## Ga3Fe5N in I4mm
r2SCAN results
remark: doubtful: it includes the strain energy of another functional's geometry
energy relative to the composition-weighted average of Fe8N and Ga8N in their I4/mmm forms: 29.32 meV atom⁻¹

## Ga7FeN in I4mm
SevenNet-0 (machine-learned potential) results
remark: doubtful: the cell and its end members may not have kept one structure
energy relative to the composition-weighted average of Fe8N and Ga8N in their I4/mmm forms: 34.87 meV atom⁻¹